Crystal, System, Theory, Remark, Energy of the reaction-path end point relative to the neutral site and H2 at infinite separation [eV]
vacant O site near the boundary between non-crystalline HfO2 and non-crystalline SiO2, "5.4 Å into the amorphous SiO2 from interface 1, total charge 0, reaction: Si-Si + H2 → Si-H + H-Si", hybrid DFT (HSE06), one path at one site in one model; the products have a lower arrangement; not checked against measurements, 1.57